First-principles data

## TiWAl10 [P312]
HSE06 results
DOS within ~0.4 eV of E_F: 0.265 states/eV per atom
spin polarization near the Fermi level: -39.42 %
polycrystalline shear modulus in the Voigt-Reuss-Hill approximation: 76.02 GPa
Young's modulus (Voigt–Reuss–Hill average): 187.2 GPa
C11: 204.6 GPa
C12: 79.18 GPa